Computed values

Calculations on orthorhombic Ag1 O7 S2 Ta1 in Cmcm, orthorhombic (+0.8% biaxial strain parallel to (100)) with r2SCAN+D3(BJ) yield a longest distance from O to its first shell of neighbours of 1.938 Å.

Calculations on Ruddlesden-Popper Ca3Ti2O7 (under 10 GPa) with r2SCAN yield a longest distance from O to its first shell of neighbours of 1.948 Å and a change in volume of -5.296 %.

Calculations on C4O2S4 in P21/c (at 0.5 GPa) with HSE06+D3 yield a longest distance from O to its first shell of neighbours of 1.210 Å and a change in volume of -5.742 %.

With r2SCAN, we obtain for monoclinic Ba2 Ir1 La1 O6 in C2/m, monoclinic (+0.5% biaxial strain parallel to (001)) a longest distance from O to its first shell of neighbours of 1.978 Å and a strain normal to the (001) plane of -0.608 %.

Calculations on orthorhombic-I ZrO2 (-0.8% biaxial strain parallel to (001)) with r2SCAN yield a longest distance from O to its first shell of neighbours of 2.227 Å and a strain normal to the (001) plane of 0.565 %.

Calculations on orthorhombic Ba1 O6 Pb1 Ti2 in Amm2, orthorhombic with r2SCAN yield a longest distance from O to its first shell of neighbours of 1.998 Å.

Calculations on orthorhombic Cu1 O4 Sn1 Zn2 in Imm2, orthorhombic with rev-vdW-DF2 yield a longest distance from O to its first shell of neighbours of 2.230 Å.

Calculations on ZrTiO4 in Pmmm (-1.2% uniaxial strain along [010]) with r2SCAN yield a longest distance from O to its first shell of neighbours of 2.088 Å and a mean transverse strain of 0.169 %.

Calculations on HfO2 in Pca21 with HSE06 yield a longest distance from O to its first shell of neighbours of 2.252 Å.

Calculations on Na2Ba2UO2S4 in P-1 (+1.2% uniaxial strain along [001]) with HSE06 yield a longest distance from O to its first shell of neighbours of 1.850 Å.

Calculations on triclinic Ca1 Ge2 O5 in P-1, triclinic with HSE06 yield a longest distance from O to its first shell of neighbours of 1.952 Å.

Calculations on BaTi2O5 in C2/m (at 12 GPa) with r2SCAN yield a longest distance from O to its first shell of neighbours of 2.115 Å and a change in volume of -7.222 %.

With r2SCAN, we obtain for orthorhombic Ca2 O4 Ru1 in Cmce, orthorhombic (under 16 GPa) a longest distance from O to its first shell of neighbours of 2.198 Å and a change in volume of -8.199 %.

Calculations on orthorhombic Bi2 Ge1 O5 in Cmc21, orthorhombic (-1% biaxial strain parallel to (100)) with r2SCAN yield a longest distance from O to its first shell of neighbours of 2.790 Å and a strain normal to the (100) plane of 0.758 %.

Calculations on C18H10Cl2O2S2 in P-1 (at 4 GPa) with r2SCAN+D3(BJ) yield a longest distance from O to its first shell of neighbours of 1.224 Å and a change in volume of -14.93 %.

Calculations on orthorhombic Ca1 Cu3 O4 in Cmmm, orthorhombic (uniaxial strain ∥ [010]: -1.5%) with r2SCAN yield a longest distance from O to its first shell of neighbours of 1.928 Å and a mean transverse strain of 0.402 %.

With HSE06, we obtain for SrNbNO2 in Ima2 (at 15 GPa) a longest distance from O to its first shell of neighbours of 1.974 Å and a change in volume of -8.140 %.

Calculations on monoclinic C2H8MgN2O4S2 in P21/c, monoclinic (under 4 GPa) with HSE06+D3 yield a longest distance from O to its first shell of neighbours of 0.986 Å and a change in volume of -17.63 %.

With r2SCAN, we obtain for rhombohedral Cd1 Cr2 O6 V1 in R3, rhombohedral (+3% uniaxial deformation along [11-20], cell otherwise fixed) a longest distance from O to its first shell of neighbours of 2.178 Å.

Calculations on SrHfO3 in Cmcm (-1% uniaxial strain along [100]) with HSE06 yield a longest distance from O to its first shell of neighbours of 2.071 Å and a mean transverse strain of 0.197 %.

Calculations on N-Nb2O5 in C2/m (+1% biaxial strain in the (001) plane) with HSE06 (remark: doubtful: the result may have an error that comes from the set-up or the analysis) yield a longest distance from O to its first shell of neighbours of 2.024 Å.

Calculations on orthorhombic Li1 O3 Ta1 in Pnma, orthorhombic with HSE06 yield a longest distance from O to its first shell of neighbours of 2.058 Å.

Calculations on C7H9NO2S in P1 with HSE06+D3 yield a longest distance from O to its first shell of neighbours of 1.430 Å.

With HSE06, we obtain for Gd2S3-type Y2O3 (under 7.5 GPa) a longest distance from O to its first shell of neighbours of 2.582 Å and a change in volume of -4.340 %.